Computed values

At the binary-encounter-Bethe (BEB) theory on G0W0 levels//ωB97X-D3(BJ) level, gaseous BMe2(NSi2H6) (name: (disilylamino)dimethylborane) (remark: not checked against measurements) shows a total ionization cross section at an incident electron energy of 100 eV of 18.1 Å², a total ionization cross section at an incident electron energy of 200 eV of 13.9 Å², a total ionization cross section at an incident electron energy of 500 eV of 7.92 Å² and a total ionization cross section at an incident electron energy of 1000 eV of 4.74 Å².